{"compound": "tetragonal N2ScY", "space_group": "I41/amd, #141", "system": "(110)-oriented surface, 6.6 Å film", "method": "HSEsol", "calculated lowest direct band-gap energy E_dir [eV]": 2.041}
{"compound": "monoclinic AlO6ScY2", "space_group": "P21/c, #14", "system": "(010)-oriented surface, 5.5 Å film", "method": "DFT-PBEsol", "calculated lowest direct band-gap energy E_dir [eV]": 3.276}
{"compound": "monoclinic FLaO3Se", "space_group": "P21/m, #11", "method": "r²SCAN+D3(BJ)-ATM", "calculated lowest direct band-gap energy E_dir [eV]": 4.656}
{"compound": "trigonal CdPb2SeTe2", "space_group": "P3m1, #156", "method": "DFT-PBEsol", "calculated lowest direct band-gap energy E_dir [eV]": 0.657}